Computed values

MnZrSnO6 in P42nm (at 600 K) was studied in r2SCAN+U, where its force from third-order IFCs as % of that from second-order IFCs at classical thermal displacements equals 19, its four-phonon share of heat-carrying phonon scattering in per cent equals 7 and its tunnelling contribution as a percentage of thermal conductivity equals 9.